First-principles data

| Crystal | System | Theory | Remark | Diagonal component of the surface stress tensor along the 10.36 Å cell edge (tension positive) [N/m] | Surface stress τ transverse to the 10.36 Å unit-cell edge (τ > 0 tensile) [N/m] | abs. shear surface stress (along the 10.36 Å cell axis) [N/m] |
|---|---|---|---|---|---|---|
| a free-standing (100) film of 8 cation layers cut from tetragonal (P42/nmc) Hf0.5Zr0.5O2 | indexed on a 3.6 × 3.6 × 5.2 Å cell, Hf and Zr in alternate planes, 2×1 cell, bare | r2SCAN+rVV10 | not checked against measurements; it may have no barrier to the lower form; only metastable | 0.45 | 7.82 | 0.20 |